First-principles data

crystal & symmetry & system & functional & remark & E_surf [J m⁻²] \\
\hline
Y3Ge2Si2 & C2/m & (001) surface, 20.0 Å film & PET-OMat-S (machine-learned potential) & - & 0.88 \\
(010) Cd5STe4 surface & #8 & 9.0 Å slab & N12 & doubtful: it includes the strain energy of another functional's geometry & 0.17 \\